First-principles data

DFT (r2SCAN) run on hafnium vanadium indium carbide Hf3VIn2C2 in P3m1, #156 finished: formation energy = -0.7 eV per atom